First-principles data

crystal, theory, formation energy with respect to the atom in crystalline silicon [eV]
"Si migration along the Si⁰–Si²⁺–O path at the Si(111)/SiO2 interface under -2.0% strain (model A, entry 28, Si–Si = 2.46 Å, ∠Si–O–Si = 136°)", "HSE06 (CP2K, on a learned potential's structure, auxiliary basis: admm-tz2p)", 2.66